Simulation summary

Q: What does PBEsol give for cubic Laves phase YbCo2 (+2% equibiaxial strain in (001))?
A: The lowest optical phonon at the zone centre (negative if imaginary) is 113.5 cm⁻¹.

Q: What does PBEsol give for CsCuC2 in P4/mmm?
A: The lowest optical phonon at the zone centre (negative if imaginary) is 27.47 cm⁻¹.

Q: What does PET-OMat-S+D3(BJ) (machine-learned potential) give for WAlO4 in C2/m (+1% biaxial strain in the (010) plane, other dimensions held) (remark: doubtful)?
A: The lowest optical phonon at the zone centre (negative if imaginary) is 129.0 cm⁻¹.

Task: estimate the MACE-MPA-0 (machine-learned potential) result for AgHg2BSe4 in I-4 (+1.6% equibiaxial strain in (001)).
Answer: lowest optical phonon at the zone centre (negative if imaginary) 23.42 cm⁻¹

Task: estimate the PET-OMAD-S (machine-learned potential) result for TiAgZnCd in P4mm.
Answer: lowest optical phonon at the zone centre (negative if imaginary) 90.15 cm⁻¹

Q: What does PBEsol give for Ru4RhAl5 in P4/mmm?
A: The lowest optical phonon at the zone centre (negative if imaginary) is 86.38 cm⁻¹, the resistivity from phonons at 300 K (in the basal plane) is 7.726 μΩ cm, the resistivity from phonons at 300 K (along c) is 12.92 μΩ cm, the electron-phonon coupling constant λ is 0.304 and the electrons' mean free path at 300 K is 9.787 nm.

Task: estimate the PBEsol result for Ga3AlAs2Sb2 in P3m1 (-2% biaxial strain in the (11-20) plane).
Answer: lowest optical phonon at the zone centre (negative if imaginary) 32.48 cm⁻¹

Task: estimate the LC-ωPBE result for Na2ThAs2 in P-3m1 (+1.2% biaxial strain in the (11-20) plane).
Answer: lowest optical phonon at the zone centre (negative if imaginary) 99.99 cm⁻¹

Q: What does PBEsol give for GaAl2Sb3 in P3m1 (pressure: 6 GPa)?
A: The lowest optical phonon at the zone centre (negative if imaginary) is 34.54 cm⁻¹, the mean lattice thermal conductivity at 300 K is 19.48 W/(m K), the lattice thermal conductivity across the c axis at 300 K is 19.81 W/(m K), the lattice thermal conductivity along the c axis at 300 K is 18.84 W/(m K) and the mean lattice thermal conductivity at 300 K with a single isotope of each element is 19.86 W/(m K).

Q: What does r²SCAN give for In4BiSb3 in I4mm (pressure: 1 GPa)?
A: The lowest optical phonon at the zone centre (negative if imaginary) is 34.10 cm⁻¹.

Task: estimate the PBEsol result for Pb2HfOS3 in Immm.
Answer: lowest optical phonon at the zone centre (negative if imaginary) -112.7 cm⁻¹

Q: What does PET-OMAD-S (machine-learned potential) give for γ-TiCu in P4/nmm (+1.2% equibiaxial strain in (100))?
A: The lowest optical phonon at the zone centre (negative if imaginary) is 173.8 cm⁻¹.

Task: estimate the HSE06 result for TlMgRhI6 in P312.
Answer: lowest optical phonon at the zone centre (negative if imaginary) 21.28 cm⁻¹

Q: What does SevenNet-l3i5 (machine-learned potential) give for HfTaNb2C4 in Cmmm?
A: The lowest optical phonon at the zone centre (negative if imaginary) is 74.34 cm⁻¹.

Q: What does HSE06 give for LaBiAl2O6 in Imm2?
A: The lowest optical phonon at the zone centre (negative if imaginary) is 48.90 cm⁻¹.

Task: estimate the HSE06 result for NaAg4Cl5 in I4/mmm (+1.5% uniaxial strain along [001]).
Answer: lowest optical phonon at the zone centre (negative if imaginary) 25.30 cm⁻¹